Computed values

monoclinic (P21/c) HfO2 with Al on 6.25% of cation sites and H on 3.12% of anion sites, no applied stress, one SQS realization with cell contents Hf30Al2O62H2; DFT (PBEsol) (remark: not checked against measurements); shortest pseudocubic lattice parameter: 5.098 Å; intermediate pseudocubic lattice parameter: 5.140 Å; longest pseudocubic axis: 5.257 Å
theta-aluminum oxide [C2/m, monoclinic], Hf_Al–Mg_Al complex, charge -1, spin 1/2, on the Al site with 6 O at a mean 1.93 Å and the Al site with 6 O at a mean 1.93 Å, about C1 symmetry, nucleus: Al with 4 O at 1.75 to 1.80 Å, 3.01 Å from the atom with the most spin; DD-PBE0 on HSE06 geometries (remark: the isotropic part lacks core polarization); ²⁷Al isotropic hyperfine coupling constant: 11.5 MHz; ²⁷Al anisotropic hyperfine constant b (A∥ = a + 2b): 5.85 MHz
amorphous GeSe2, one CO molecule, at one cell's bottleneck, centred 2.44 Å from the nearest atom of the undisturbed glass, closest contact O to Se 2.87 Å; transition-state theory on r²SCAN+rVV10 (remark: not checked against measurements; a learned potential made the glass; what the saddle joins is unconfirmed; the top is approximate, as no saddle converged; uncertain by an order of magnitude or more; a real film may be far more permeable); log10(P in mol/m/s/Pa) for the given cell, dilute-gas regime, 25 °C: -21.8; log10(P in mol/m/s/Pa) for the given cell, dilute-gas regime, 200 °C: -19.3; log10(P in mol/m/s/Pa) for the given cell, dilute-gas regime, 400 °C: -18.0
amorphous In-Ga oxide (In:Ga = 1:2), Ga atom (bonded to 4 O; 3.32 Å from the defect) at an O vacancy holding two H (charge +2; as one H on metal and a hydroxyl; the missing O was bonded to 3 Ga; nearest metals Ga at 1.8 Å, Ga at 2.3 Å, Ga at 2.7 Å, Ga at 3.0 Å and Ga at 3.0 Å); LAK on r²SCAN geometries (remark: such values missed their lab check; a learned potential made the glass); ⁷¹Ga quadrupolar coupling constant C_Q: -13.3 MHz
As vacancy with 2 added H near the interface of Al2O3 on As-terminated GaAs(001), d = 0.7 Å into GaAs, interface 1: upper As-term. GaAs(001)/Al2O3; TASK (remark: one site in one model; the same calculation in HSE06 missed its lab check); (+1/-1) charge transition level above the VBM of GaAs: 0.29 eV
2H-aluminum nitride, Zr_Al–Zr_Al complex, charge state -2; DFT (r2SCAN) (remark: such values missed their lab check, which had only other elements); initial-state shift in Al 2p core-electron binding energy (ΔCEBE) from its perfect-crystal value, for a single atom 2.6 Å from the defect center: -1.30 eV; initial-state shift in Al 2p core-electron binding energy (ΔCEBE) from its perfect-crystal value, for a single atom 2.7 Å from the defect center: -1.30 eV; initial-state shift in Al 2p core-electron binding energy (ΔCEBE) from its perfect-crystal value, for a single atom 3.3 Å from the defect center: -0.98 eV; initial-state shift in Al 2p core-electron binding energy (ΔCEBE) from its perfect-crystal value, for a single atom 3.5 Å from the defect center: -0.70 eV; initial-state chemical shift of the Al 2p binding energy with respect to the defect-free host, averaged over 2 atoms located 4.1 Å from the center of the defect: -0.67 eV
encounter complex for gas-phase conversion of Ti(C2H5)2F2 and Zn(C2H5)2 into Ti(C2H5)3F and Zn(C2H5)F by ligand exchange, spin multiplicity 1; ωB97X-D3(BJ); distance between the Zn and F atoms that become bonded in the reaction: 2.81 Å; Mayer bond index of the Zn-F bond that the reaction creates: 0.04
amorphous ternary oxide containing indium and zinc in a mole ratio of 2 to 1, O atom (bonded to 4 In; 3.50 Å from the defect) at interstitial H (charge +1; as a hydroxyl; nearest metals Zn at 2.5 Å, In at 2.6 Å, In at 2.6 Å, Zn at 2.7 Å and In at 2.8 Å); HSE06 on r²SCAN geometries (remark: such values missed their lab check; a learned potential made the glass; the sign means little, as η is near 1); C_Q (e²qQ/h) of ¹⁷O: -1.66 MHz
short-circuited Mo(110)/HfO2(001)/Mo(110) capacitor with a polar Pca2_1 film, 8 cation planes thick, bcc Mo strained to fit the film, abrupt single-domain model, polarization counted from cubic fluorite, with 1/2 H added for each outermost cation at its top interface, at the bottom electrode; r²SCAN+rVV10 (remark: this method missed its lab check; includes any change in the interface's bonding); n-type SBH difference between polarization states (away from minus toward the electrode): -0.44 eV; effective screening length λ_eff: -0.033 Å
Zn2SnO4 (P4122) with W at 3.1×10²¹ cm⁻³ on 25% of Sn sites, regularly spaced neutral dopants, constrained to the pristine r2SCAN cell, no SO coupling; TASK on r²SCAN geometries (remark: not checked against measurements); doping-induced shift of the lowest level of the split valence band edge (majority spin): -0.197 eV; majority-spin VB edge spectral weight in the lowest split component: 20 %; doping-induced energy shift of the second-lowest VBM sublevel, majority spin: 0.017 eV; spectral weight of the 2nd-lowest sublevel of the split VB edge for majority spin: 74 %
HZO [Pc, monoclinic], Mn_Hf center, polar orthorhombic phase, Hf and Zr in alternate (001) planes, charge -1, spin 2, about C1 symmetry, nucleus: O with 1 Hf at 2.04 Å and 2 Zr at 2.04 to 2.14 Å, 2.71 Å from the atom with the most spin; hybrid DFT (HSE06); p-projected spin magnetization within the atom's PAW sphere: 0.008 electrons
hydrogen in-diffusion at Cu(100), adsorbed hydrogen at 15.4 atoms/nm² (9 per cell), the least strongly bound atom entering from its preferred surface site to the preferred site 0–2.15 Å deep, co-adsorbates left on the surface, classical over-barrier hopping without tunneling; rev-vdW-DF2 + harmonic transition-state theory (remark: not checked against measurements; a lower minimum on the outer side makes the barrier from there higher; rough, as the saddle is mainly a motion of other atoms; the saddle leads to a state with another adatom moved); decadic logarithm of the 200 °C rate coefficient in s⁻¹: 9.7; decadic logarithm of the 300 °C rate coefficient in s⁻¹: 10.3; decadic logarithm of the 400 °C rate coefficient in s⁻¹: 10.7
gas-phase conversion of Mo(OH)3Cl to Mo(OH)4 via protonolysis by H2O with release of HCl; ωB97X-D3(BJ); length of the new molybdenum–oxygen bond in the first reaction product: 1.89 Å; Mayer bond order between the newly bonded Mo and O atoms in the first product: 0.96; Hirshfeld charge of Mo in the first product: 0.87 e; r_H–Cl (new bond in product 2): 1.28 Å; Mayer bond order of the new H-Cl bond in the second product: 0.99
elementary step AlClI2* → AlI2* + Cl* on CoAl(110) (Al/Co termination) precovered with 6.6 Cl nm⁻², simulation cell of 0.91 nm² in the surface plane; harmonic transition-state theory on rev-vdW-DF2 (remark: this method missed its lab check on clean surfaces' barriers; the program warned about an electronic state; the layer rearranges into a higher form than its reference, and a lower one may exist; any barrier to entering the layer is left out; no saddle was found on the path; may be too fast, as any rise to the separated fragments isn't counted); log10 of the unblocked reaction probability per gas-surface encounter at 300 °C (no blocking by the layer): -1.9
the reactant complex of the gas-phase reaction Hf(N(CH3)2)3Cp + HOSiH2OSiH2OH → Hf(OSiH2OSiH2OH)(N(CH3)2)2Cp + HN(CH3)2, singlet; path: direct proton transfer from the second OH; second reactant: a molecular model of a pair of neighbouring silanols; surface modeled: silica; r²SCAN-D4//ωB97X-D3(BJ) (remark: not checked against measurements); enthalpy minus the summed enthalpies of the isolated reactants, all at 298 K: -73.2 kJ/mol
anatase (titania), Co_Ti center, q = +2, S = 3/2, approximately C1 symmetry; r²SCAN on HSE06 geometries (remark: a lower, rearranged state exists); net spin magnetization summed over all Co sites: 1.08 electrons; net spin magnetization summed over all O sites: 1.98 electrons; net spin magnetization summed over all Ti sites: -0.06 electrons
hydroxylated wurtzite ZnO(0001) with a bridging OH density of 5.6 × 10¹⁴ cm⁻², surface Zn atom (bonded to 4 O, and to Cl of the adsorbate; 1.2 Å below the adsorbate-free surface's top heavy atom) beside reacted TaCl5 (split into Cl4Ta (on O and Zn) and Cl (on Zn)), at a coverage of 0.92/nm²; r²SCAN ΔSCF on r²SCAN+rVV10 geometries (remark: its lab check passed, but had no case like this; the slab has an unscreened polarization field; the slab's own field lowers the top's lines by roughly 0.2 eV against the substrate's; other products may be lower); Zn 2p3/2 binding energy shift relative to the substrate peak: 0.29 eV; Zn 2p3/2 core-level shift excluding final-state screening, relative to the same line of the substrate: 0.02 eV
bixbyite indium(III) oxide [Ia-3, cubic], Si_In–O_i complex, charge +1, C1 symmetry, local vibrational mode: the 3rd highest of 5 found about its light atoms, mainly a stretch of O-Si; DFT (r2SCAN); angle between ⟨110⟩ and the displacement of the defect Si atom: 10 degrees
gas-phase protolysis Mo((CH3)3CN)2(N(CH3)2)2 + CH3CH(CH3)OH → Mo(CH3CH(CH3)O)((CH3)3CN)2(N(CH3)2) + HN(CH3)2; ωB97X-D3(BJ); molar reaction entropy ΔrS at T = 298 K and p = 1 bar: -26.0 J/(mol K); ΣZPE(products) − ΣZPE(reactants): 4.1 kJ/mol
amorphous ternary oxide containing indium and zinc in a mole ratio of 1 to 3, hydroxyl's O at interstitial H (charge +1); r²SCAN with half a core hole (remark: such values missed their lab check; a learned potential made the glass; some sites include a lasting rearrangement of the glass); highest value over 31 sites of the oxygen K-edge X-ray absorption onset shift, referenced to the same atom without the defect: 2.54 eV; O K-edge onset shift std. dev. (1σ, 31 sites): 0.35 eV; O K-edge onset shift relative to the same atom without the defect, averaged over the 6 sites bonded to 2 In and 1 Zn: 1.72 eV; O K-edge onset shift relative to the same atom without the defect, averaged over the 4 sites bonded to 1 In and 1 Zn: 1.79 eV; O K-edge onset shift relative to the same atom without the defect, averaged over the 8 sites bonded to 1 In and 2 Zn: 2.04 eV; O K-edge XAS onset shift versus the same atom in the defect-free cell, averaged over 12 sites with 3 Zn neighbours: 2.02 eV
wurtzite CdS (P6₃mc) in which 2.78% of the Cd sites hold Al, a dopant density of 5.5×10²⁰ cm⁻³, ordered neutral dopants, r2SCAN+rVV10 lattice parameters of the pristine host, spin-orbit coupling neglected; DFT (r2SCAN) (remark: the same calculation in HSE06 missed its lab check); m*_opt ∥ c (undoped host, rigid bands, same n): 0.354 m0; m_opt,⊥c (undoped host, RBA, matched electron concentration): 0.387 m0
hexagonal gallium(III) nitride, Ca_Ga–Si_Ga complex, lowest-energy structure taken separately for each charge; DFT (r2SCAN) (remark: not checked against measurements); relaxation volume of the defect with charge 0: 5.4 Å³; slope of the defect formation energy versus biaxial strain in the (001) plane (tensile positive) for charge state 0: -156 meV/%; rate of change of the formation energy with uniaxial-stress tensile strain along [100], q = 0, lowest value over orientations: -80 meV/%; dE_f/dε for uniaxial stress ∥ [100] (ε > 0 in tension, q = 0, max. over orientations): -39 meV/%
monoclinic zirconium dioxide [P21/c, monoclinic], C_O–Ga_Zr complex, charge +3, at a 3-fold site of O, C1 symmetry, local vibrational mode: the 2nd highest of 3; PBEsol at r²SCAN's lattice (remark: its lab check passed, but had no case like this); harmonic wavenumber: 1399 cm⁻¹
gas-phase dissociative ionization e⁻ + SiMe3(SMe) → SiMe3 + SMe⁺ (rearranged) + 2 e⁻; CCSD(T)//ωB97X-D3(BJ) (remark: not checked against measurements); thermochemical threshold at 0 K: 11.75 eV